DFT results

CHGNet 0.3.0 (machine-learned potential) gives Sc2NiGaO6 in R3, #146 a bulk modulus B of 96 GPa.